First-principles data

- non-crystalline Al2O3 with 7.2 surface OH groups per square nanometer, reaction [C4H10O3P]* + Mo(PhEt)2 → [C4H10O3P]Mo(PhEt)* + PhEt (Mo(PhEt)2 = bis(ethylbenzene)molybdenum) at a full inhibitor layer of butylphosphonic acid (bound by BuPO3H2 + OH* → PC4H10O3* + H2O; 5.4 per nm²), less one molecule per cell,, supercell area of 1.11 nm²: optB88-vdW//r2SCAN+rVV10 (remark: not checked against measurements; from a constrained structure, not a true saddle; one patch of a glass that a learned potential made; the products lie above the transition state; the reference layer relaxed to a lower form; the slab has a lower form) transition-state energy (relative to the separated reactants) 1.37 eV